r2SCAN predicts that a ZrNi2Ga/Ge(100) Schottky junction has an interfacial energy of 0.23 J m-2.
r2SCAN gives a Ti5Ge3/F-terminated diamond(110) Schottky junction an interfacial energy of -6.03 J m-2.
r2SCAN gives a Ta3Au/ZnO(10-10) Schottky junction an interfacial energy of -0.30 J m-2.
r2SCAN gives a NiSi/GaSb(100) Schottky junction an interfacial energy of 1.23 J m-2.
r2SCAN predicts that Ti on AlGaSb2(001) has an interfacial energy of -0.03 J m-2.
r2SCAN predicts that a V3Si/Si(100) Schottky junction, with Ga segregated at the interface has an interfacial energy of 1.12 J m-2.
r2SCAN gives a ZrSi2/Si(110) Schottky junction, with Te segregated at the interface an interfacial energy of 1.19 J m-2.
r2SCAN predicts that a PtSi/Si(100) Schottky junction, with N segregated at the interface has an interfacial energy of 0.56 J m-2.
r2SCAN predicts that a TiSb2/CdS(0001) Schottky junction has an interfacial energy of 0.16 J m-2.
r2SCAN gives HfSi2 on GaP(110) an interfacial energy of 0.74 J m-2.
r2SCAN predicts that a VGe2/Ge(100) Schottky junction has an interfacial energy of 1.07 J m-2.
r2SCAN gives a NbGa3/O-terminated diamond(100) Schottky junction an interfacial energy of -2.11 J m-2.
r2SCAN gives Nb3Os on Ge(110) an interfacial energy of 0.76 J m-2.
r2SCAN predicts that a Ti3Ga/3C-SiC(100) Schottky junction has an interfacial energy of 1.82 J m-2.
r2SCAN predicts that ScSn2 on 3C-SiC(110) has an interfacial energy of 1.95 J m-2.
r2SCAN predicts that Zr3Cu4Si2 on diamond(001) has an interfacial energy of 3.86 J m-2.